Calculated properties

compound, symmetry, system, method, remark, result
Ge2 Si3 Sn1, Cm, "Bi incorporated on the Sn sublattice (next to 4 Ge), 1 in 6", rVV10, doubtful: it includes the strain energy of another functional's geometry, substitutional energy 0.85 eV
Ge1 Ti3, Pm-3n, -, r2SCAN+rVV10+SOC, -, density of states within about 0.4 eV of the Fermi energy 1.322 states/eV per atom
Ca3IrSn3, P-1, "neutral Ca interstitial, 28-atom cell, from the pure elements", PET-OMat-S (machine-learned potential), -, energy of formation 1.08 eV
β-UNiO4, -, -, TM, -, highest spin moment of any atom 1.559 μ_B
Cu1 Hf1 Pd2, -, "(100)-cut slab, about 8 Å thick ({110} on the underlying tetragonal axes), with Li for the outermost Cu", r²SCAN, -, density of states within about 0.2 eV of the Fermi energy 0.741 states/eV per atom
Te4O9, R-3, "Au substituting for Te (6-fold site), 1 in 8", MACE-MPA-0+D3(BJ) (machine-learned potential), -, substitutional energy 5.95 eV
Mo2 S8 Ta1 V1, P-6m2, -, rVV10, -, density of states within about 0.4 eV of the Fermi energy 0.303 states/eV per atom; near-EF spin polarization -17.37 %; highest spin moment of any atom 0.802 μ_B
Mg1 O8 Sn3 Zn1, Cm, "neutral Sn monovacancy (site 1 of 2), 26-atom cell", PBE0, -, theoretical width of the largest electronic gap close to EF 2.718 eV; theoretical occupied-unoccupied gap 2.718 eV; net μ_spin per cell 4 μ_B; highest spin moment of any atom 0.852 μ_B
Au4 Pt1 Sc5, P4/mmm, "Mg incorporated on the Sc sublattice (site 2 of 3), 1 in 20", r2SCAN+SOC, -, density of states within about 0.4 eV of the Fermi energy 0.656 states/eV per atom
In2 Sb2 Se3 Te3, P1, -, r2SCAN+D3(BJ), -, density of states within about 0.4 eV of the Fermi energy 0.250 states/eV per atom
Ru2 Si2 U1(100) slab, I4/mmm, 4.1 Å film, DFT-LDA, not the ground state; doubtful: it includes the strain energy of another functional's geometry, surface formation energy 2.44 J/m²
Cu1 Ga1 Y2, -, "(110)-cut slab, about 7 Å thick, with Al for the outermost Ga", HSE, -, theoretical Eg 0.00 eV
N7 Zr8, C2/m, "O incorporated on the N sublattice (site 4 of 4), 1 in 14", DFT-LDA, -, density of states within about 0.4 eV of the Fermi energy 0.367 states/eV per atom
ordered HfSe0.5S1.5, Pm, -, rVV10, -, bulk modulus K 38 GPa
Cr1 Ge1 Mn1 V1(110) slab, F-43m, 6.1 Å film, r²SCAN, doubtful, theoretical Eg 0.00 eV
In1 Mg4 Pd3, P4/mmm, "Al incorporated on the Mg sublattice, 1 in 16", DFT-LDA, -, density of states within about 0.4 eV of the Fermi energy 0.332 states/eV per atom
KYIn2Cl6, R3, "neutral Cl vacancy (site 2 of 2), 30-atom cell, from the pure elements", HSE, doubtful: it includes the strain energy of another functional's geometry, energy of formation 3.67 eV
Ba2Au4AgSi3, P-4m2, "neutral Ba vacancy, 30-atom cell, from the pure elements", r2SCAN+SOC, doubtful: it includes the strain energy of another functional's geometry, energy of formation 3.78 eV
BaNi2P2O8, R-3, "Ge substituting for P, 1 in 8", PBEsol+DMFT, not the ground state, highest long-lived on-site d-electron moment in the paramagnetic (PM) phase 1.872 μ_B; largest equal-time local magnetic moment of any d shell 1.906 μ_B
Li4SSe, P4/mmm, "neutral S vacancy, 48-atom cell", DD-RSH-CAM, -, theoretical width of the largest electronic gap close to EF 2.292 eV; theoretical occupied-unoccupied gap 2.252 eV
HfS3, P21/m, "Lu substituting for Hf, 1 in 8", TASK, "doubtful: the moment doesn't fit the electron count, so bands are partly filled on this k-mesh", net μ_spin per cell 0.897 μ_B; highest spin moment of any atom 0.079 μ_B
Ag1 Ga2 I1 S3, Cm, -, HSE, -, length of lattice vector a 12.91 angstrom; cell parameter along the b axis 3.757 angstrom; lattice parameter c 7.334 angstrom
ordered Ta0.5Nb0.5Ge2, C2/m, -, GGA-PBEsol, -, density of states within about 0.4 eV of the Fermi energy 0.304 states/eV per atom
YAg6Al4, P-6m2, "Zn substituting for Ag (4-fold site), 1 in 18", BEEF-vdW, -, density of states within about 0.4 eV of the Fermi energy 0.315 states/eV per atom